When Ni2Cu2Be3Ge in P4/mmm, no. 123 is calculated with r2SCAN, the magnetic moment per atom is 0.0 μ_B/atom.
We ran PBEsol on LaCoSi in P4/nmm, no. 129 (remark: the magnetic order is undecided) and found that its magnetic moment per atom is 0.1 μ_B/atom.
When IrInSn in P4/nmm, no. 129 is calculated with PBEsol, the magnetic moment per atom is 0.0 μ_B/atom.
We ran r²SCAN+rVV10 on MgTeO4 in P2/c, no. 13 and found that its magnetic moment per atom is 0.0 μ_B/atom.
We ran r²SCAN+D4 on titanium nitride iodide in R-3m, no. 166 and found that its magnetic moment per atom is 0.0 μ_B/atom.
We ran r2SCAN on CuNiF4 in Cmmm, no. 65 and found that its magnetic moment per atom is 0.0 μ_B/atom.
We ran r²SCAN+D4 on YBi3O4Cl4 in Pmm2, no. 25 and found that its magnetic moment per atom is 0.0 μ_B/atom.
When Mg2HfCo4Si4 in I4/mmm is calculated with PBEsol, the magnetic moment per atom is 0.0 μ_B/atom.
When copper(I) iodide in Pbam, no. 55 is calculated with r²SCAN+rVV10, the magnetic moment per atom is 0.0 μ_B/atom.
We ran r2SCAN on NdThP3Se in P21/m, no. 11 (remark: 4f moments left out) and found that its magnetic moment per atom is 0.0 μ_B/atom.
When W2Os2Pt in Cmcm, no. 63 is calculated with r2SCAN, the magnetic moment per atom is 0.0 μ_B/atom.
When elpasolite cesium sodium yttrium fluoride in Fm-3m, no. 225 is calculated with r2SCAN, the magnetic moment per atom is 0.0 μ_B/atom.
We ran r2SCAN on lead sulfite in P21/m, no. 11 and found that its magnetic moment per atom is 0.0 μ_B/atom.
When Ba3Mg6Bi5Sb in P3m1 is calculated with HSE06, the magnetic moment per atom is 0.0 μ_B/atom.
We ran r²SCAN+rVV10 on ordered GaSb0.25As0.75 in Pmn21, no. 31 and found that its magnetic moment per atom is 0.0 μ_B/atom.
When Ac2PtGe in Amm2 is calculated with r2SCAN, the magnetic moment per atom is 0.0 μ_B/atom.
We ran HSE06+D3 on h-BN in P63/mmc and found that its magnetic moment per atom is 0.0 μ_B/atom.
We ran r²SCAN+rVV10 on Ca2SbI in R-3m and found that its magnetic moment per atom is 0.0 μ_B/atom.
We ran r²SCAN+rVV10 on BaPdAu in P63/mmc, no. 194 and found that its magnetic moment per atom is 0.0 μ_B/atom.
When AsS2 in Pm, no. 6 is calculated with r²SCAN+rVV10, the magnetic moment per atom is 0.0 μ_B/atom.
We ran r²SCAN+D4 on ThPBr in Pmmn, no. 59 and found that its magnetic moment per atom is 0.0 μ_B/atom.
When RePt3B in P-3m1 is calculated with PBEsol, the magnetic moment per atom is 0.0 μ_B/atom.
We ran r²SCAN+rVV10 on ZrTeSe in C2/m, no. 12 and found that its magnetic moment per atom is 0.0 μ_B/atom.
When 1T-GeS2 in P-3m1 is calculated with r²SCAN+rVV10, the magnetic moment per atom is 0.0 μ_B/atom.
We ran r2SCAN on Na2CdSiO4 in Pc and found that its magnetic moment per atom is 0.0 μ_B/atom.
When germanium monosulfide in Pca21, no. 29 is calculated with vdW-DF3-opt2, the magnetic moment per atom is 0.0 μ_B/atom.
When cubic perovskite KCaH3 is calculated with r2SCAN, the magnetic moment per atom is 0.0 μ_B/atom.
We ran r²SCAN+rVV10 on ZnNiF6 in P312, no. 149 and found that its magnetic moment per atom is 0.0 μ_B/atom.
We ran r²SCANh on wolframite-type ScTaO4 in P2/c and found that its magnetic moment per atom is 0.0 μ_B/atom.
We ran PBEsol on NaVN2 in I-42d, no. 122 and found that its magnetic moment per atom is 0.0 μ_B/atom.
When BeZnPoTe in Pmc21, no. 26 is calculated with r²SCAN+rVV10, the magnetic moment per atom is 0.0 μ_B/atom.
When Sr4SbCl5 in Immm, no. 71 is calculated with r²SCAN+rVV10, the magnetic moment per atom is 0.0 μ_B/atom.